Computed values

1. ordered SrAu₂Ga₁.₅Al₀.₅ (space group P4̄m2): DFT-r2SCAN E_f -0.66 eV atom⁻¹
2. Fe12N5 (space group P-31m): DFT-r2SCAN E_f -0.01 eV atom⁻¹
3. U₂PH₂S (space group P3̄m1): DFT-r2SCAN E_f -1.21 eV atom⁻¹
4. Cs₂IrCl₂F₄ (space group I4/mmm): r2SCAN+rVV10 E_f -2.17 eV atom⁻¹
5. Sc₄Ru₂PtIn (space group R3̄m): DFT-r2SCAN E_f -0.77 eV atom⁻¹
6. Sc3ZrZn2 (space group P4/mmm): DFT-r2SCAN E_f -0.26 eV atom⁻¹
7. Ac₂Ga₂S (space group R3̄m): r2SCAN+rVV10 E_f -1.42 eV atom⁻¹
8. Ba2FeUS5 (space group Cmc21): r2SCAN+rVV10 E_f -1.86 eV atom⁻¹
9. Co₂Sn₁₃ (space group P1̄): DFT-r2SCAN E_f 0.13 eV atom⁻¹
10. MnFe3Co8Ga4 (space group R-3m): DFT-r2SCAN E_f -0.25 eV atom⁻¹
11. Fe2Ni3Pt (space group C2/m): DFT-r2SCAN E_f -0.14 eV atom⁻¹
12. Ti₄V₂C₃S₃ (space group C2/c): DFT-r2SCAN E_f -1.24 eV atom⁻¹
13. ZrPd₁₂In₃ (space group P4/mmm): DFT-r2SCAN E_f -0.59 eV atom⁻¹
14. CePtCd (space group P6̄2m): DFT-r2SCAN E_f -0.89 eV atom⁻¹
15. La₆Pd₂Sn (space group Immm): DFT-r2SCAN E_f -0.58 eV atom⁻¹
16. MnSe₂ (space group R3̄m): r2SCAN+rVV10 E_f -0.68 eV atom⁻¹ [lab value: MnSe2 (Pa-3): formation enthalpy -180.5 kJ/mol (single crystal, 298.15 K, recalculated from 630-760 K with estimated heat capacity, emf)]
17. CaPd₂Zn₉ (space group P6/mmm): DFT-r2SCAN E_f -0.25 eV atom⁻¹
18. TiSnSe₃ (space group Pnma): r2SCAN+rVV10 E_f -0.96 eV atom⁻¹
19. Cu4Au3Zn4 (space group Immm): DFT-r2SCAN E_f -0.14 eV atom⁻¹
20. HfNb(PO₄)₃ (space group R3c): DFT-r2SCAN E_f -2.81 eV atom⁻¹
21. ThGe₂ (space group Cmmm): DFT-r2SCAN E_f -0.67 eV atom⁻¹
22. Mg₂ZrTaN₄ (space group P2/m): DFT-r2SCAN E_f -1.43 eV atom⁻¹
23. KNa₃RuO₅ (space group C2/m): DFT-r2SCAN E_f -1.54 eV atom⁻¹
24. K2Sr3Mn2(P2O7)3 (space group P21): r2SCAN+U E_f -2.80 eV atom⁻¹
25. Sr₂RhH₅ (space group I4mm): DFT-r2SCAN E_f -0.67 eV atom⁻¹
26. AgMn₄Se₈ (space group F4̄3m): DFT-r2SCAN E_f -0.62 eV atom⁻¹
27. ordered Mg₀.₇₅Zn₀.₂₅Rh (space group R3̄m): DFT-r2SCAN E_f -0.46 eV atom⁻¹
28. Rb₂CaHgBr₆ (space group P2₁/c): r2SCAN+rVV10 E_f -1.66 eV atom⁻¹
29. TiCoNiGe (space group I-4m2): DFT-r2SCAN E_f -0.45 eV atom⁻¹
30. LiTlY₂Cl₈ (space group P2/m): r2SCAN+rVV10 E_f -2.30 eV atom⁻¹
31. NaLiNpO4 (space group Imma): DFT-r2SCAN E_f -2.69 eV atom⁻¹
32. La₂Mg₃Ga₂ (space group C2/m): DFT-r2SCAN E_f -0.39 eV atom⁻¹